Relaxed structures from a DFT study of Hf on Zr's site next to Si on Zr's site in ZrO2 (P21/c)

They can include metastable forms, forms that only their symmetry keeps from distorting, and reference structures, such as a clean host or a free molecule. Many lattices were held, and may come from another functional. Learned potentials proposed many of the starting structures, and made any amorphous part.

A supercell with the defect (1 Hf, 48 O, 1 Si and 22 Zr atoms, charge -1, net moment 1 μB), relaxed in r2SCAN:
72
Lattice="-6.0151 5.2249 5.2704 -6.0151 -5.2249 5.2704 3.43 0 10.5114" pbc="T T T"
O -3.497 0.919 3.471
Zr -1.752 -0.217 3.758
Zr -4.665 -2.838 4.16
O -2.961 -1.729 4.453
O -1.004 1.186 5.077
O -5.77 -1.264 5.37
O -0.631 -1.302 5.39
O -5.781 3.978 5.402
O -3.938 -3.497 6.082
O -3.988 1.864 6.122
Si -2.788 3.015 6.184
Zr -2.19 -2.401 6.377
Hf -5.147 -4.974 6.803
Zr -5.108 0.194 6.809
Zr -0.017 0.287 6.783
O -3.364 -0.827 7.04
O -6.689 -3.884 7.751
O -6.697 1.337 7.791
O -6.188 -1.346 7.945
O -1.482 1.258 7.903
O -1.053 -1.378 8.003
O -6.199 3.892 8.017
O -4.34 -4.369 8.653
O -9.494 0.869 8.729
O -4.377 0.852 8.712
O 0.873 0.971 8.667
Zr -7.72 -0.215 9.013
Zr -2.598 -0.188 8.994
Zr 2.497 -0.193 8.975
Zr -5.55 -2.83 9.448
Zr -5.551 2.387 9.444
O -3.755 -1.784 9.678
O -3.824 3.478 9.71
O -9.011 -1.699 9.855
O -7.172 1.293 10.418
O -6.494 -1.17 10.496
O -1.999 1.273 10.452
O -1.451 -1.257 10.639
O -4.749 -3.497 11.318
O -4.82 1.711 11.33
O 0.368 1.71 11.308
Zr -3.047 -2.391 11.6
Zr -3.12 2.834 11.635
Zr -6.029 0.141 12.041
Zr -0.825 0.228 12.047
O -9.413 -0.929 12.319
O -4.242 -0.895 12.34
O 0.9 -0.879 12.343
O -4.284 4.349 12.357
O -2.367 -3.884 13.021
O -7.565 1.331 13.038
O -2.41 1.346 13.04
O -1.91 -1.342 13.265
O -1.939 3.88 13.288
O -6.975 -1.217 13.426
O -5.172 0.929 13.944
Zr -3.508 -0.237 14.243
Zr -8.613 -0.233 14.277
Zr -1.337 2.385 14.632
Zr -6.457 -2.823 14.664
Zr -6.395 2.377 14.665
O -4.692 -1.704 15.004
O -4.679 3.509 14.992
O -2.817 -3.951 15.665
O -7.946 1.254 15.668
O -2.812 1.267 15.664
O -7.54 -1.282 15.966
O -5.621 1.703 16.597
Zr -3.926 -2.394 16.864
Zr -3.926 2.853 16.895
Zr -6.826 0.21 17.332
O -5.144 -0.951 17.685

A supercell with the defect (1 Hf, 48 O, 1 Si and 22 Zr atoms, charge -1, net moment 1 μB), relaxed in HSE06:
72
Lattice="-6.0151 5.2249 5.2704 -6.0151 -5.2249 5.2704 3.43 0 10.5114" pbc="T T T"
O -3.489 0.933 3.454
Zr -1.753 -0.221 3.759
Zr -4.66 -2.838 4.161
O -2.971 -1.711 4.475
O -0.978 1.168 5.067
O -5.781 -1.264 5.376
O -0.641 -1.309 5.4
O -5.798 3.976 5.409
O -3.929 -3.511 6.063
O -3.986 1.855 6.102
Si -2.805 3.021 6.18
Zr -2.191 -2.4 6.377
Hf -5.146 -4.966 6.805
Zr -5.107 0.192 6.815
Zr -0.006 0.285 6.787
O -3.375 -0.844 7.062
O -6.681 -3.879 7.746
O -6.686 1.334 7.786
O -6.196 -1.34 7.949
O -1.459 1.239 7.915
O -1.068 -1.385 8.012
O -6.215 3.889 8.027
O -4.33 -4.352 8.639
O 0.893 0.992 8.647
O -9.48 0.891 8.709
O -4.366 0.87 8.695
Zr -7.717 -0.211 9.009
Zr -2.599 -0.189 8.993
Zr 2.493 -0.194 8.975
Zr -5.545 -2.829 9.456
Zr -5.547 2.385 9.45
O -3.764 -1.767 9.701
O -3.834 3.496 9.73
O -9.029 -1.676 9.864
O -7.16 1.297 10.414
O -1.986 1.276 10.449
O -6.501 -1.164 10.494
O -1.463 -1.257 10.649
O -4.737 -3.511 11.303
O -4.808 1.694 11.313
O 0.38 1.694 11.289
Zr -3.049 -2.388 11.601
Zr -3.12 2.834 11.632
Zr -6.027 0.14 12.044
Zr -0.819 0.23 12.05
O -9.429 -0.944 12.339
O -4.254 -0.913 12.361
O 0.889 -0.897 12.362
O -4.293 4.331 12.378
O -2.353 -3.885 13.015
O -7.555 1.326 13.031
O -2.398 1.345 13.035
O -1.923 -1.34 13.272
O -1.95 3.879 13.296
O -6.983 -1.213 13.44
O -5.164 0.944 13.926
Zr -3.514 -0.237 14.242
Zr -8.614 -0.233 14.28
Zr -1.337 2.383 14.628
Zr -6.45 -2.825 14.667
Zr -6.392 2.376 14.666
O -4.702 -1.684 15.025
O -4.692 3.527 15.011
O -2.807 -3.945 15.656
O -7.936 1.257 15.661
O -2.804 1.268 15.656
O -7.551 -1.279 15.974
O -5.61 1.687 16.578
Zr -3.929 -2.389 16.862
Zr -3.931 2.855 16.893
Zr -6.819 0.213 17.334
O -5.153 -0.965 17.702

A supercell with the defect (1 Hf, 48 O, 1 Si and 22 Zr atoms, charge -1, net moment 1 μB), relaxed in PBEsol:
72
Lattice="-6.0151 5.2249 5.2704 -6.0151 -5.2249 5.2704 3.43 0 10.5114" pbc="T T T"
O -3.494 0.92 3.461
Zr -1.75 -0.224 3.755
Zr -4.669 -2.843 4.158
O -2.966 -1.723 4.458
O -1.011 1.189 5.08
O -5.774 -1.263 5.371
O -0.634 -1.298 5.39
O -5.786 3.975 5.4
O -3.932 -3.498 6.072
O -3.981 1.853 6.11
Si -2.75 3.004 6.179
Zr -2.188 -2.393 6.374
Hf -5.142 -4.972 6.801
Zr -5.11 0.202 6.81
Zr -0.017 0.29 6.784
O -3.371 -0.837 7.051
O -6.685 -3.881 7.752
O -6.693 1.339 7.79
O -1.486 1.267 7.894
O -1.057 -1.376 8.003
O -6.19 -1.344 7.951
O -6.203 3.889 8.018
O -4.332 -4.363 8.649
O -9.488 0.878 8.721
O -4.369 0.86 8.706
O 0.871 0.971 8.661
Zr -7.719 -0.22 9.01
Zr -2.595 -0.194 8.993
Zr 2.497 -0.201 8.975
Zr -5.552 -2.838 9.448
Zr -5.551 2.379 9.445
O -3.768 -1.771 9.689
O -3.83 3.484 9.719
O -9.017 -1.696 9.841
O -7.167 1.292 10.418
O -1.994 1.274 10.45
O -6.522 -1.184 10.51
O -1.457 -1.256 10.639
O -4.746 -3.503 11.311
O -4.816 1.707 11.327
O 0.372 1.71 11.304
Zr -3.049 -2.381 11.599
Zr -3.118 2.842 11.636
Zr -6.034 0.15 12.041
Zr -0.828 0.236 12.047
O -9.406 -0.934 12.325
O -4.251 -0.898 12.345
O 0.895 -0.882 12.346
O -4.291 4.345 12.364
O -2.367 -3.882 13.02
O -7.562 1.334 13.038
O -2.41 1.347 13.038
O -1.915 -1.342 13.264
O -1.942 3.88 13.287
O -6.976 -1.22 13.427
O -5.171 0.929 13.939
Zr -3.507 -0.242 14.242
Zr -8.609 -0.24 14.278
Zr -1.336 2.379 14.634
Zr -6.457 -2.828 14.667
Zr -6.398 2.371 14.666
O -4.694 -1.705 15.005
O -4.685 3.512 14.996
O -2.815 -3.951 15.662
O -7.945 1.256 15.667
O -2.812 1.266 15.664
O -7.543 -1.279 15.966
O -5.618 1.703 16.59
Zr -3.924 -2.387 16.864
Zr -3.925 2.859 16.894
Zr -6.827 0.219 17.332
O -5.145 -0.947 17.682

A supercell with the defect (1 Hf, 48 O, 1 Si and 22 Zr atoms, charge -1, net moment 1 μB), relaxed in RPBE:
72
Lattice="-6.0151 5.2249 5.2704 -6.0151 -5.2249 5.2704 3.43 0 10.5114" pbc="T T T"
O -3.512 0.896 3.487
Zr -1.751 -0.213 3.758
Zr -4.67 -2.841 4.157
O -2.946 -1.751 4.425
O -1.048 1.212 5.093
O -5.758 -1.261 5.365
O -0.621 -1.287 5.383
O -5.771 3.973 5.393
O -3.947 -3.472 6.102
O -3.977 1.862 6.135
Si -2.728 2.992 6.173
Zr -2.188 -2.394 6.373
Zr -5.108 0.201 6.806
Zr -0.031 0.295 6.783
O -3.35 -0.807 7.015
O -6.697 -3.882 7.759
O -6.708 1.341 7.793
O -6.178 -1.35 7.947
O -1.514 1.293 7.88
O -1.041 -1.369 7.997
O -6.189 3.886 8.013
O -4.349 -4.392 8.678
O -4.391 0.833 8.733
O 0.842 0.941 8.691
O -9.511 0.845 8.752
Zr -7.722 -0.219 9.011
Zr -2.598 -0.188 8.991
Zr 2.496 -0.199 8.973
Zr -5.557 -2.835 9.447
Zr -5.553 2.383 9.443
O -3.75 -1.798 9.653
O -3.812 3.456 9.688
O -8.992 -1.73 9.823
O -7.181 1.288 10.421
O -6.512 -1.186 10.512
O -2.009 1.269 10.451
O -1.444 -1.255 10.631
O -4.766 -3.479 11.336
O 0.354 1.735 11.332
O -4.836 1.732 11.354
Zr -3.048 -2.385 11.595
Zr -3.121 2.84 11.637
Zr -6.037 0.145 12.04
Zr -0.828 0.233 12.045
Hf -11.153 0.242 12.072
O -9.375 -0.92 12.291
O -4.232 -0.872 12.315
O 0.914 -0.856 12.317
O -4.274 4.372 12.333
O -2.385 -3.879 13.024
O -7.576 1.338 13.043
O -2.423 1.349 13.043
O -1.9 -1.346 13.256
O -1.928 3.877 13.281
O -6.967 -1.228 13.411
O -5.185 0.908 13.969
Zr -3.504 -0.24 14.24
Zr -8.61 -0.242 14.273
Zr -1.336 2.383 14.637
Zr -6.464 -2.822 14.664
Zr -6.402 2.375 14.665
O -4.677 -1.729 14.976
O -4.668 3.487 14.969
O -2.828 -3.956 15.666
O -7.96 1.251 15.671
O -2.822 1.264 15.672
O -7.529 -1.28 15.958
O -5.638 1.727 16.62
Zr -3.922 -2.391 16.862
Zr -3.926 2.854 16.896
Zr -6.833 0.215 17.331
O -5.13 -0.925 17.654
